Task: estimate the DFT-HSE06 result for interstitial H in amorphous InGaZnO4 of low density (5.24 g/cm³) (168-atom sample no. 2) (remark: a learned potential made the glass; the activation energy is too high, to judge by measurements).
Answer: minimax barrier for long-range diffusion starting at the lowest-energy site, charge state +1 1.14 eV

Q: What does r2SCAN ΔSCF on r2SCAN+rVV10 geometries give for a Ti atom (bonded to 4 Cl, and to Rh of the surface) of intact adsorbed TiCl4 on bare Rh(111) (coverage 1.01 per nm²) (remark: not checked against measurements; less sure for a transition metal in a compound)?
A: The Ti 2p3/2 BE shift from Ti with 4 bonded Cl neighbors in TiCl4 vapor (WF of the adsorbate-free surface added) is -4.91 eV, the initial-state component of the Ti 2p3/2 XPS chemical shift with respect to Ti coordinated by 4 Cl in gaseous TiCl4, after addition of the adsorbate-free substrate's work function is -1.36 eV and the screening contribution ΔE_scr to the Ti 2p3/2 XPS shift from Ti with 4 Cl nearest neighbours in TiCl4 vapour, after adding the surface's pre-adsorption work function is -3.55 eV.

Task: estimate the DFT-r2SCAN result for an In atom (bonded to 6 O; 2.68 Å from the defect) at interstitial H (charge +1; as a hydroxyl; nearest metals Zn at 2.4 Å, In at 2.7 Å, In at 2.7 Å, Zn at 2.8 Å and In at 2.9 Å) in In-Zn-O in the amorphous phase (In:Zn at. ratio 2:1) (remark: such values missed their lab check, which had only other elements; a learned potential made the glass; includes a lasting rearrangement of the glass).
Answer: ¹¹⁵In NQCC (C_Q) 140 MHz and quadrupole asymmetry parameter η 0.41

Q: What does DD-RSH-CAM give for interstitial Au in hafnium oxide (space group Pca2_1, orthorhombic) (remark: a lower state may be missing; the carriers may be the host's own; a charge may not be stable; a further charge may be stable; this method missed its lab check)?
A: The upper limit of the stable charge-state range is 4 e.

Q: What does DLPNO-CCSD(T)/CBS//B3LYP-D4 plus ωB97M-V/SMD solvation with no outer waters and a literature proton hydration energy give for the formation of [HfCl3(OH)3]²⁻ from [HfCl2(OH)4]²⁻, Cl⁻ and H⁺ in aqueous solution with release of H2O (remark: not checked against measurements, and ωB97M-V/SMD's mean absolute error on binding constants is 8.1 log units)?
A: The logarithm of the equilibrium constant (log_10 K) at 25 °C is 12.5.

Task: estimate the DFT-HSE06 result for interstitial O near the interface of SiO2 on Si3N4 (2.4 Å into the amorphous Si3N4 from interface 1, bonded to 2 Si at charge 0, bonded to 2 Si at charge -2, Fermi level at the VBM of amorphous Si3N4, against O2 molecules) (remark: one site in one model; not checked against measurements).
Answer: formation energy of the 0 charge state -1.77 eV, formation energy of the -1 charge state 0.60 eV and formation energy of the -2 charge state 2.08 eV

Q: What does r2SCAN+rVV10 give for MeSH adsorbed on bare Co(0001) (non-dissociative adsorption, θ = 1.19 nm⁻²) (remark: this method missed its lab check; at best metastable, as a reacted form is lower in r2SCAN+rVV10)?
A: The adsorption energy, negative when adsorption is favourable is -1.32 eV.

Task: estimate the DFT (LDA) result for wurtzite Zn0.67Mg0.33O with Li on 4.17% of the cation sites and compensating vacancies on 2.08% of the O sites (stress-free, one quasi-random Zn30Mg16Li2O47 cell) (remark: the same calculation in r2SCAN+rVV10 missed its lab check).
Answer: ε∞ perpendicular to c 3.92 and optical dielectric constant along the c-axis 4.00

Q: What does harmonic transition-state theory on rev-vdW-DF2 give for the surface reaction Ti(CH3)Cl3* → Ti(CH3)Cl2* + Cl* on the Al-terminated γ-TiAl(110) surface (remark: this method missed its lab check on barriers)?
A: The log10(kf/s⁻¹) at 200 °C is 7.8, the log10(kf/s⁻¹) at 300 °C is 8.8, the log10(kf/s⁻¹) at 400 °C is 9.5, the log10(k_rev/s⁻¹) at 300 °C, per site at unit coverages is 12.1 and the log10 of the reaction probability per incident gas molecule at 300 °C is 0.0.

Q: What does PBEsol ΔSCF on r2SCAN+rVV10 geometries give for a C atom (in a molecule with no bond to the surface; bonded to 3 H and N; one of 6 alike) of intact adsorbed HfCp(NMe2)3 on am-SiO2 with a surface concentration of 4.1 Si-CH3 moieties per nm² (adsorbed at an areal density of 0.69/nm²) (remark: not checked against measurements; one small patch, and a learned potential made the glass)?
A: The binding-energy shift of the C 1s photoelectron line from that of C with 3 H and one N as bonded neighbours in the gaseous HfCp(NMe2)3 precursor is -1.06 eV.

Q: What does DD-PBE0 on HSE06 geometries give for interstitial C in silicon (charge +1, spin 1/2, about C2v symmetry, nucleus: Si with 1 C at 1.85 Å and 3 Si at 2.34 to 2.45 Å, 1.85 Å from the atom with the most spin, mean of 2 alike)?
A: The site spin magnetisation (Voronoi-cell integration) is 0.018 electrons.

Task: estimate the transition-state theory on r2SCAN+rVV10 result for the reaction SiH2Cl2(g) → SiHCl2* + H* (dissociative adsorption) at the two atoms of one dimer (bare Si and bare Si) on clean Si(001)-(2×1) with one top-layer Ge neighbour that is not bonded to the reaction site, at the nearest like site (2.36 nm² slab cell) (remark: this method missed its lab check on barriers).
Answer: log10 r (r in s⁻¹ per free site), from the gas phase at 1 Torr and 400 °C 2.6, log10 r (r in s⁻¹ per free site), from the gas phase at 1 Torr and 600 °C 2.3, log10 r (r in s⁻¹ per free site), from the gas phase at 1 Torr and 800 °C 2.2, log10 r (r in s⁻¹ per free site), from the gas phase at 1 Torr and 1000 °C 2.2, lg(k/s⁻¹), adsorbed state → TS, at 400 °C 10.2 and lg(k/s⁻¹), adsorbed state → TS, at 600 °C 10.5